DFT results

Task: estimate the HSE03 result for a free-standing 2D crystal of Sb2SSeTe (two monolayers in the same orientation, tellurium above sulfur) (remark: doubtful: the step to a band edge, which was taken from another method's bands, may not hold here).
Answer: electron affinity (EA) 5.64 eV